DFT results

Mn2AlCr3Se8 (R-3m, rhombohedral) by r2SCAN+rVV10 -> formation enthalpy -0.91 eV per atom